Simulation summary

monoclinic WMoSe4 [C2/m, monoclinic], freestanding sheet, 2 monolayers; PBE+D3(BJ); electron affinity (EA) 3.8 eV
CrI3, freestanding sheet; GGA-PBEsol; electron affinity (EA) 4.4 eV
orthorhombic GaAl4Sb5 [Imm2, orthorhombic], neutral point defect Sb_Al (site 1 of 2), relative to the pure elements, supercell of 30 atoms; r2SCAN meta-GGA; defect formation enthalpy ΔHf 2.1 eV
monoclinic Ag2P2Te3S3 [Cm, monoclinic]; GGA-PBE; ρ 4.384 g/cm^3; average nearest-neighbor distance ⟨dNN⟩ 2.323 angstrom; lattice parameter a 12.04 angstrom; cell parameter along the b axis 7.356 angstrom; length of lattice vector c 8.006 angstrom; ∠(a, c) of the conventional cell 126.1 degrees
SnGe [Imm2], P substituting for Ge (site 3 of 5), 1 in 15; r2SCAN meta-GGA; energy of substitution 0.4 eV
trigonal GaAl2Sb3 [P3m1, trigonal]; HSE06 hybrid DFT; calculated energy band gap 1.3 eV
marcasite FeTe2 [Pnnm, orthorhombic]; DFT-LDA; DOS within ~0.2 eV of EF 0.172 states/eV per atom
tetragonal Y2ScInN4 [I-4m2, tetragonal], point defect O_N (next to 1 In, 2 Sc and 3 Y), 1-in-16 replacement; GGA-PBE; lattice parameter a 4.783 angstrom; length of lattice vector c 9.499 angstrom; average distance from the impurity site to the 6 nearest atoms 2.437 angstrom; ΔV_atom/V_atom -0.070 %
SnBiSbTe4, sheet; GGA-PBEsol; electron affinity (EA) 4.5 eV
zinc-blende GaSb, (110) surface plane, 4.3 Å thick layer; PET-OMat-S+D3(BJ) (machine-learned potential); E_surf 0.6 J/m2
ScInGa2O6 [P-3m1], (10-10) surface, 5.7 Å film; GGA-PBE; electron affinity (EA) 4.6 eV
trigonal In2GaAlSb4 [P3m1, trigonal], point defect Zn_In (site 2 of 2), 1-in-8 replacement; GGA-PBE; calculated ε(lowest unoccupied) − ε(highest occupied) 0.000 eV
tetragonal Bi2O2Se [I4/mmm, tetragonal], (100) surface plane, 3.9 Å thick layer; GGA-PBEsol; E_surf 0.4 J/m2
VFe [Pm-3m], (110) surface, 12.2 Å film; PET-OMat-S (machine-learned potential); E_surf 2.4 J/m2
monoclinic Sc5Ta5Ge6 [Pm, monoclinic], neutral point defect V_Sc (site 4 of 4), cell size N_atoms = 32; r2SCAN meta-GGA; avg. 1NN radial relaxation around the defect (+ outward, − inward) -0.012 angstrom; maximum host-atom displacement Δr_max 0.244 angstrom
B1 NbC, (001) surface plane, 11.2 Å thick layer; GGA-PBE; work function φ 3.7 eV; vs measured: NbC (Fm-3m): work function 4.02 eV (298 K)